DFT results

## tetragonal Cu1 Ni1 Ti1 in No. 107
r2SCAN results
absorption of a small sphere in water (400 to 700 nm): 7.6 μm²/μm³
absorption of a small sphere in water (700 to 1350 nm): 4.2 μm²/μm³

## La2IrZn2 in C2/m
r2SCAN results
absorption of a small sphere in water (400 to 700 nm): 19 μm²/μm³
absorption of a small sphere in water (700 to 1350 nm): 5.3 μm²/μm³

## Zr2Ti2C3 in C2/m
r2SCAN results
absorption of a small sphere in water (400 to 700 nm): 14 μm²/μm³
absorption of a small sphere in water (700 to 1350 nm): 6.6 μm²/μm³

## tetragonal Rh4 Sb1 in No. 87
r2SCAN results
absorption of a small sphere in water (400 to 700 nm): 12 μm²/μm³
absorption of a small sphere in water (700 to 1350 nm): 2.6 μm²/μm³